DFT results

| crystal | symmetry | case | theory | result |
|---|---|---|---|---|
| L12 TiPt₃ | Pm3̄m | - | PBEsol+DMFT | largest lasting moment of a d shell in the paramagnet 0.102 μB; largest instantaneous moment of a d shell 1.554 μB; mass enhancement of the quasiparticles 1.087 |
| La₂CoSn | R3m | - | PBEsol+DMFT | largest lasting moment of a d shell in the paramagnet 0.291 μB; largest instantaneous moment of a d shell 1.517 μB; mass enhancement of the quasiparticles 1.220 |
| half-Heusler HfPdSn | - | - | PBEsol+DMFT | largest lasting moment of a d shell in the paramagnet 0.023 μB; largest instantaneous moment of a d shell 0.812 μB |
| Co₇Al | Fm3̄m | +1.5% uniaxial deformation along [001] | PBEsol+DMFT | largest lasting moment of a d shell in the paramagnet 0.734 μB; largest instantaneous moment of a d shell 1.649 μB; mass enhancement of the quasiparticles 2.109 |
| CoNiB₂ | Pmn2₁ | - | PBEsol+DMFT | largest lasting moment of a d shell in the paramagnet 0.094 μB; largest instantaneous moment of a d shell 1.414 μB; mass enhancement of the quasiparticles 1.243 |
| Mn₃Co₄Ge | I4/mmm | - | PBEsol+DMFT | largest lasting moment of a d shell in the paramagnet 3.364 μB; largest instantaneous moment of a d shell 3.554 μB |
| MnIr₂Al₃ | P4/mmm | - | PBEsol+DMFT | largest lasting moment of a d shell in the paramagnet 1.694 μB; largest instantaneous moment of a d shell 2.403 μB; mass enhancement of the quasiparticles 3.151 |
| Zr₂VGaN | Cmc2₁ | - | PBEsol+DMFT | largest lasting moment of a d shell in the paramagnet 0.467 μB; largest instantaneous moment of a d shell 1.952 μB; mass enhancement of the quasiparticles 1.371 |
| Sr₂K₂NiO₂Se₂ | I4/mmm | - | PBEsol+DMFT | largest lasting moment of a d shell in the paramagnet 1.861 μB; largest instantaneous moment of a d shell 1.900 μB |
| Ta₄VC₂N₃ | P3m1 | - | PBEsol+DMFT | largest lasting moment of a d shell in the paramagnet 0.226 μB; largest instantaneous moment of a d shell 1.730 μB; mass enhancement of the quasiparticles 1.100 |
| Mg₂Mo₃O₈ | P6₃mc | - | PBEsol+DMFT | largest lasting moment of a d shell in the paramagnet 0.000 μB; largest instantaneous moment of a d shell 1.579 μB |
| Cu2Sb-type manganese aluminum germanide | - | - | PBEsol+DMFT | largest lasting moment of a d shell in the paramagnet 2.120 μB; largest instantaneous moment of a d shell 2.689 μB |
| ordered TaMoS₃.₅Se₀.₅ | P3m1 | - | PBEsol+DMFT | largest lasting moment of a d shell in the paramagnet 0.152 μB; largest instantaneous moment of a d shell 1.802 μB; mass enhancement of the quasiparticles 1.062 |
| ZrNiSi | P4/nmm | - | PBEsol+DMFT | largest lasting moment of a d shell in the paramagnet 0.107 μB; largest instantaneous moment of a d shell 1.000 μB; mass enhancement of the quasiparticles 1.228 |
| Ti₄O₅ | I4/m | - | PBEsol+DMFT | largest lasting moment of a d shell in the paramagnet 0.158 μB; largest instantaneous moment of a d shell 1.434 μB; mass enhancement of the quasiparticles 1.360 |
| VNi2Ag | P4/mmm | - | PBEsol+DMFT | largest lasting moment of a d shell in the paramagnet 0.449 μB; largest instantaneous moment of a d shell 1.954 μB; mass enhancement of the quasiparticles 1.470 |
| VGaF6 | R-3 | +0.75% biaxial strain in the (0001) plane | PBEsol+DMFT | largest lasting moment of a d shell in the paramagnet 1.968 μB; largest instantaneous moment of a d shell 2.081 μB |
| TiAu₂ | I4/mmm | +1.2% biaxial strain parallel to (100) | PBEsol+DMFT | largest lasting moment of a d shell in the paramagnet 0.428 μB; largest instantaneous moment of a d shell 1.688 μB; mass enhancement of the quasiparticles 1.493 |
| NbAu2 | P6/mmm | - | PBEsol+DMFT | largest lasting moment of a d shell in the paramagnet 0.094 μB; largest instantaneous moment of a d shell 1.772 μB; mass enhancement of the quasiparticles 1.118 |
| Ta₂VC₃ | P4/nmm | - | PBEsol+DMFT | largest lasting moment of a d shell in the paramagnet 0.218 μB; largest instantaneous moment of a d shell 1.779 μB; mass enhancement of the quasiparticles 1.162 |
| ZrIrNiSi2 | I-4m2 | - | PBEsol+DMFT | largest lasting moment of a d shell in the paramagnet 0.088 μB; largest instantaneous moment of a d shell 1.000 μB; mass enhancement of the quasiparticles 1.100 |
| TiCu₃ | P4/mmm | - | PBEsol+DMFT | largest lasting moment of a d shell in the paramagnet 0.777 μB; largest instantaneous moment of a d shell 1.785 μB; mass enhancement of the quasiparticles 1.455 |
| PdGaO₂ | R3̄m | - | PBEsol+DMFT | largest lasting moment of a d shell in the paramagnet 0.085 μB; largest instantaneous moment of a d shell 0.884 μB; mass enhancement of the quasiparticles 1.281 |
| ordered Na₀.₅Li₀.₅VS₂ | P3̄m1 | - | PBEsol+DMFT | largest lasting moment of a d shell in the paramagnet 0.041 μB; largest instantaneous moment of a d shell 1.823 μB |
| ilmenite-type zinc metatitanate | - | - | PBEsol+DMFT | largest lasting moment of a d shell in the paramagnet 0.054 μB; largest instantaneous moment of a d shell 1.172 μB |
| MoFe₄ | I4/m | - | PBEsol+DMFT | largest lasting moment of a d shell in the paramagnet 1.687 μB; largest instantaneous moment of a d shell 2.304 μB |
| Ti3IrRhIn3 | P-6 | - | PBEsol+DMFT | largest lasting moment of a d shell in the paramagnet 0.118 μB; largest instantaneous moment of a d shell 1.595 μB; mass enhancement of the quasiparticles 1.155 |
| ScPtCo₄ | F4̄3m | - | PBEsol+DMFT | largest lasting moment of a d shell in the paramagnet 0.843 μB; largest instantaneous moment of a d shell 1.603 μB; mass enhancement of the quasiparticles 2.305 |
| RuNiCu | P3m1 | - | PBEsol+DMFT | largest lasting moment of a d shell in the paramagnet 0.196 μB; largest instantaneous moment of a d shell 1.563 μB; mass enhancement of the quasiparticles 1.465 |
| NbWSiC₃ | P3m1 | -1.6% biaxial strain parallel to (101̄0) | PBEsol+DMFT | largest lasting moment of a d shell in the paramagnet 0.089 μB; largest instantaneous moment of a d shell 1.620 μB; mass enhancement of the quasiparticles 1.030 |
| HfMoTi₂S₈ | P3m1 | - | PBEsol+DMFT | largest lasting moment of a d shell in the paramagnet 0.207 μB; largest instantaneous moment of a d shell 1.845 μB; mass enhancement of the quasiparticles 1.214 |
| orthorhombic vanadium pentoxide | Pmmn | +1.5% biaxial strain parallel to (100) | PBEsol+DMFT | largest lasting moment of a d shell in the paramagnet 0.000 μB; largest instantaneous moment of a d shell 1.463 μB |